Simulation summary

beta-Si3N4 (P63/m), started as P63 | PBE | structural energy difference relative to the P63/m form: 0.00 meV per atom